Simulation summary

PBEsol ΔSCF on r²SCAN+rVV10 geometries gives a C atom (in C13H17HfO4; bonded to H, 2 C and Hf; C-C 1.48 to 1.54 Å, C-Hf 2.29 Å) of the adsorbed product of the step O-Hf(MeCp)2(OMe)* + O3 → O-Hf(MeCp)(OMe)(MeCpO3)* (earlier: Hf(MeCp)2Me(OMe) binds at O-H and loses Me as CH4) on (101) face of alpha-cristobalite SiO$_{2}$ carrying 4.9 hydroxyls per square nanometre as single silanols (coverage 0.61 per nm²) (remark: its lab check passed, but had no case like this; the product may have lower forms) a core-level C 1s binding energy (from the vacuum level of the adsorbate-free surface, calibrated to one measured line) of 289.33 eV.
RPBE ΔSCF on r²SCAN+rVV10 geometries predicts that a C atom (in C14H16Ru; bonded to 3 C and Ru; one of 2 alike) of reacted Ru(EtCp)2 (split into C14H16Ru (on Ru) and 2 × H (on Ru)) on clean Ru(0001) (coverage 0.99 per nm²) (remark: its lab check passed, but had no case like this; other products may be lower; the hole is probably overscreened in this small cell) has a core-level C 1s binding energy (from the Fermi level, calibrated to one measured line) of 285.05 eV.